B-tantalum pentoxide by PBE0 => calculated largest spacing between adjacent energy levels near the Fermi level 5.511 eV, calculated energy separation between the highest filled and lowest empty states 5.511 eV [expt.: Ta2O5 (phase not stated): band gap = 3.9 eV]
cubic SnMn$_3$C (space group Pm$\bar{3}$m, No. 221), Cl on the C site, 1 in 7 by DFT (PBEsol) => cell length a 3.873 angstrom, average distance from the dopant site to its 6 nearest neighbors 2.058 angstrom, change in average atomic volume 2.568 %
tetragonal Al$_4$Ru$_5$Mn (space group P4/mmm, No. 123), neutral vacant Ru site (site 2 of 3), 40-atom cell, from the pure elements by DFT (PBEsol) => defect formation energy 2.1 eV
trigonal ordered PbSn$_2$S$_{1.5}$Se$_{1.5}$ (space group P3m1, No. 156), neutral S antisite on the Sn site (site 4 of 4), 36-atom cell, from the pure elements by DFT (PBEsol) => defect formation energy 1.8 eV